orthorhombic SrZnO2 (space group Cmcm, orthorhombic) | GGA-PBEsol | formation energy -2.16 eV/atom
MgB2GeN4 (space group I-42m), at 8 GPa | r²SCAN | static dielectric constant 10.6
SrSb2HfO6 (space group R3) | GGA-PBEsol | elastic constant C33 21.68 GPa | elastic constant C44 15.71 GPa | Poisson's ratio (Hill average) 0.224 | longitudinal speed of sound in a polycrystal 2.945 km/s | transverse speed of sound in a polycrystal 1.756 km/s | elastic Debye temperature 225.3 K
BaAgSi3 (space group I4mm) | OFR2 | volume 20.5 Å³/atom